Calculated properties

With DD-RSH-CAM, we obtain for aluminum-site cobalt in indium aluminum phosphide (InAlP₂) (P4̄m2, #115) (remark: this charge state isn't settled) a nearest-neighbour Co–P distance, charge state 0 of 2.42 Å, a Co dopant offset from the lattice site at q = 0 of 0.02 Å, a nearest-neighbour Co–P distance, charge state -1 of 2.43 Å and a Co dopant offset from the lattice site at q = -1 of 0.00 Å.